Calculated properties

| crystal | symmetry | system | theory | remark | result |
|---|---|---|---|---|---|
| Ga₃AlN₃As | P3m1 | - | SCAN+rVV10 | - | calculated band gap 0.00 eV |
| Hf₂NS | P6₃/mmc | - | revTPSS | - | formation energy -1.63 eV/atom |
| Ga₄NP₂Sb | Pmm2 | - | PBEsol | - | density of states within about 0.2 eV of the Fermi level 0.176 states/eV per atom |
| AlPt | P4/mmm | - | AM05 | - | density of states within about 0.2 eV of the Fermi level 0.335 states/eV per atom |
| alpha-oxygen | - | - | r2SCAN+D3(BJ)+SOC | - | largest spin moment on one atom 0.831 μB; largest orbital moment on one atom, in size 0.001 μB |
| Nb₄InC₂Te | P-6m2 | - | HSE06 | doubtful: it includes the strain energy of another functional's geometry | formation energy -0.52 eV/atom |
| InGa3AlP5 | R3m | - | PBEsol | without LO-TO splitting | highest zone-center phonon frequency 444 cm-1 |
| RbCaAs | P4/nmm | - | LDA | - | formation energy -0.90 eV/atom |
| AgGeSeS₂ | C2/m | ε_biax = +1.5% in the (001) plane | LDA | - | density of states within about 0.2 eV of the Fermi level 0.592 states/eV per atom |
| V₆PtIn | Pm-3 | - | MACE-MPA-0 (machine-learned potential) | - | lowest optical phonon at the zone centre (negative if imaginary) 73.13 cm⁻¹ |
| TaNbSb2O10 | Amm2 | - | WC | - | formation energy -1.89 eV/atom |
| Mg₃TiRh₄ | P4/mmm | - | PBEsol | without LO-TO splitting | highest zone-center phonon frequency 347 cm-1 |
| Sc₂InAlN₄ | C2/m | - | r2SCAN | - | formation energy -1.36 eV/atom |
| Ti₃TaRu₄ | P4/mmm | - | HSE06 | doubtful: it includes the strain energy of another functional's geometry | formation energy -0.89 eV/atom |
| CdI2-type hafnium disulfide | - | pressure: 1 GPa | r2SCAN+D3(BJ) | - | lowest optical phonon at the zone centre (negative if imaginary) 161.8 cm⁻¹ |
| RbLiCdO2 | P3m1 | - | MACE-MPA-0 (machine-learned potential) | - | shear modulus (Hill average) 25.03 GPa; Young's modulus (Hill average) 64.25 GPa; elastic constant C11 76.70 GPa; elastic constant C12 27.60 GPa; elastic constant C13 33.82 GPa; elastic constant C33 108.9 GPa |
| CdSiBi₂ | I-42d | +2% uniaxial strain parallel to [100] | MS2 | - | calculated band gap 0.00 eV |
| TaPt₂S₃Te₃ | Cm | - | rev-vdW-DF2 | - | density of states within about 0.4 eV of the Fermi level 0.455 states/eV per atom |
| InSbS₄ | I-4 | - | PET-OMat-S (machine-learned potential) | - | shear modulus (Hill average) 5.83 GPa; Young's modulus (Hill average) 14.74 GPa; elastic constant C11 18.14 GPa; elastic constant C12 1.17 GPa; elastic constant C13 11.09 GPa; elastic constant C33 19.97 GPa |
| SrPdP | P63/mmc | - | PBEsol | - | calculated band gap 0.00 eV |
| CsRbBr₂F₂ | I4mm | pressure: 1 GPa | optPBE-vdW | - | calculated band gap 2.20 eV |
| ordered Sn₀.₅Ge₀.₅ | Pmna | +2% uniaxial strain parallel to [010] | HSE06 | doubtful: the k-mesh, or the interpolation on it, may be too coarse | density of states within about 0.2 eV of the Fermi level 0.034 states/eV per atom |
| Ge3Si | P-4m2 | +3% uniaxial strain along [001] | mBJ | - | calculated band gap 0.67 eV |
| Sr₃CaCl₄Br₄ | Cm | - | SevenNet-l3i5 (machine-learned potential) | - | volume 33.0 Å³/atom |